At the ωB97X-D3(BJ) level, gaseous 4-NCC6H4NH2⁻ (doublet, anion of: 4-aminobenzonitrile) (remark: more diffuse functions might bind the anion more; the ion is at best metastable) shows a Hirshfeld spin population on the NH2 group of 0.05, a lowest Hirshfeld spin population on one C atom that bears no H of 0.05, a highest Hirshfeld spin population on one C atom that bears no H of 0.26, a lowest Hirshfeld spin population on one CH group of 0, a highest Hirshfeld spin population on one CH group of 0.16 and a Hirshfeld spin population on the N atom that bears no H of 0.16. At the ωB97X-D3(BJ) level, gaseous 4-CF3C6H4NH2⁺ (doublet, cation of: 4-(trifluoromethyl)aniline) shows a Hirshfeld spin population on the NH2 group of 0.30, a lowest Hirshfeld spin population on one C atom that bears no H of 0.02, a highest Hirshfeld spin population on one C atom that bears no H of 0.28, a lowest Hirshfeld spin population on one CH group of -0.05, a highest Hirshfeld spin population on one CH group of 0.19 and a Hirshfeld spin population on each F atom of 0.01.